DFT results

Task: estimate the PBEsol result for centrosymmetric orthorhombic (Pbcn) HfO2 with Ca dopants on 3.12% of the metal sites and dopant-compensating vacancies on 1.56% of the O sites (clamped to the polar phase's (001) plane at -2% biaxial strain, in its own lowest orientation, one quasi-random Hf31CaO63 cell) (remark: not checked against measurements).
Answer: shortest pseudocubic lattice parameter 4.921 Å, intermediate pseudocubic lattice parameter 5.128 Å and largest of the three pseudocubic cell lengths 5.708 Å

Q: What does r2SCAN give for an O atom (bonded to 2 In and 1 Ga; 2.64 Å from the defect) at interstitial H (charge -1; as H on metal; nearest metals Zn at 1.7 Å, In at 1.9 Å, Zn at 2.9 Å, In at 2.9 Å and In at 3.4 Å) in low-density non-crystalline InGaZnO4 (mass density 5.53 g/cm³) (remark: not checked against measurements; a learned potential made the glass; usually not the lowest form at this charge; without the cell's charged background, about 0.2 eV higher per unit of positive charge; with the core hole its sign may differ)?
A: The initial-state O 1s core-level shift (CLS) from the mean O binding energy in the defect-free film is 0.11 eV and the O 1s BE shift (initial state only, same atom, defective minus pristine) is -0.17 eV.

Task: estimate the RPBE//rev-vdW-DF2 result for the reaction IrCl(CO)3(g) + 1/4 [AlH(CH3)2]2(g) → Ir(s) + 1/2 Al(CH3)Cl2(g) + 3 CO(g) + 1/2 CH4(g) (remark: this method missed its lab check, putting depositions too far uphill).
Answer: ΔE_rxn (electronic) 0.76 eV, reaction Gibbs energy at 200 °C with all gaseous species at partial pressures of 1 bar -1.13 eV, reaction Gibbs energy at 300 °C with all gaseous species at partial pressures of 1 bar -1.50 eV and reaction Gibbs energy at 400 °C with all gaseous species at partial pressures of 1 bar -1.86 eV

Q: What does optB88-vdW//r2SCAN+rVV10 give for trihydrido(trimethylamine)aluminium adsorbed on a full inhibitor layer of aniline (bound by aniline → C6H6N* + ½ H2; 1.9 per nm²), less one molecule per cell, on clean ruthenium (0001) surface (1.57 nm² cell) (remark: not checked against measurements)?
A: The molecular ΔE_ads (negative for binding) is -3.56 eV.

Task: estimate the r2SCAN on HSE06 geometries result for a Si interstitial (Si_i) in alpha-quartz silica in P3221 (charge +1, spin 1/2, about C1 symmetry, nucleus: O with 3 Si at 1.74 to 1.85 Å, 1.85 Å from the atom with the most spin) (remark: the state is in doubt; in a test radical the isotropic part was over 25% off the all-electron value).
Answer: ¹⁷O hyperfine coupling (Axx + Ayy + Azz)/3 -37.6 MHz and anisotropic part b of the ¹⁷O hyperfine interaction (A∥ = a_iso + 2b) -4.53 MHz

Q: What does r2SCAN+rVV10 with HSE06 band edges give for interstitial C in zinc-blende InSb in F-43m (in the growth that favours it most, with chemical potentials relative to the elements of 0 eV for C) (remark: an unsure finite-size correction; a lower state may be missing; not checked against measurements)?
A: The formation energy E_f of the defect with charge +2 for a Fermi level at the top of the valence band is 4.85 eV, the formation energy E_f of the defect with charge +1 for a Fermi level at the top of the valence band is 4.49 eV and the defect formation enthalpy with the Fermi energy at midgap is 4.67 eV.

Task: estimate the HSE06 result for the Co interstitial (Co_i) in corundum-type gallium oxide (remark: a lower state may be missing; this method missed its lab check on levels).
Answer: emission linewidth at 300 K for hole capture by the +1 charge state 0.72 eV

Q: What does rev-vdW-DF2 give for one N atom filling a monovacancy 1.2 Å beneath the Rh(110) surface (N relaxes off the site) (remark: metastable, as a structure with a displaced host atom lies lower)?
A: The h_N above the clean-surface top atomic plane is 0.34 Å, the Δr(N) relative to the lattice site is 1.60 Å, the shortest N–Rh distance is 1.89 Å, the Bader net atomic charge Q(N) is -0.69 e and the maximum host-atom displacement Δr_max is 0.62 Å.